{"formula": "WMoIrCu", "sg": "Pmm2", "xc": "DFT-PBEsol", "volume [Å³/atom]": 14.1}